First-principles data

1. TiAl2Cu2 in R-3m: GAM (remark: doubtful: it includes the strain energy of another functional's geometry) energy of mixing ΔE_mix (reference states: TiCu4 and TiAl4, both in space group I4/m) -35.25 meV per atom